Simulation summary

Formula; Case; Method; Remark; ε(+2/+1) − E_VBM, a-Y2O3 [eV]
oxygen vacancy near the a-Y2O3/a-SiO2 interface; interface 1, depth 3.0 Å into a-SiO2, 2 silicon neighbors; DFT (r2SCAN); "one site in one model; a metastable level in HSE06; a nearby site is lower; a lower state of another sort isn't counted; includes a wider rearrangement of the stack; not converged with the cell's size; the same calculation in HSE06 missed its lab check"; 2.47